When 2H-MoTe2 (P63/mmc) with a substitutional Sn_Mo density of 5.4×10²⁰ cm⁻³ (4.17% of the Mo sublattice) (bulk layered structure, periodically repeated neutral impurities, r2SCAN+rVV10 lattice of the pure host, spin-orbit coupling not included) is calculated with TASK on r2SCAN+rVV10 geometries (remark: not checked against measurements), the energy of the conduction valley at K relative to the band edge (undoped host) is 0.027 eV and the depth of the valence valley at K below the valence band edge (undoped host) is 0.038 eV. When 2H-MoS2 (P63/mmc) with Cl on 2.08% of the S sites (7.7×10²⁰ cm⁻³) (bulk layered crystal, periodic array of neutral dopants, at the undoped r2SCAN+rVV10 lattice, site symmetry m, no spin-orbit coupling) is calculated with HSE06 on r2SCAN+rVV10 geometries (remark: not checked against measurements; another form is close in energy, and other methods may prefer it), the energy of the conduction valley at K relative to the band edge (undoped host) is 0.001 eV and the change on doping in the energy of the conduction valley at K relative to the band edge is 0.038 eV.